## Sr2Nb2S7 (Cmc21)
DFT (PBEsol) results
formation enthalpy: -1.3 eV per atom